monoclinic KC2N3 (potassium dicyanamide) [P21/m]
functional: HSE06+D3
total magnetic moment per atom: 0.00 μB/atom

cubic Cs2PtH6 [Fm-3m]
functional: r²SCAN+D3
total magnetic moment per atom: 0.00 μB/atom